Simulation summary

- SiPh(OMe)3 adsorbed on dried amorphous SiO2, with strained, exposed Si and 1.4 free OH per nm², coverage 0.69 per nm², intact: r²SCAN+rVV10 (remark: this method missed its lab check; one small patch, and a learned potential made the glass; the surface is metastable, as it has a lower form; at best metastable, as a reacted form is lower in r2SCAN+rVV10) adsorption energy, defined as E(adsorbate/surface) − E(surface) − E(free adsorbate) -1.79 eV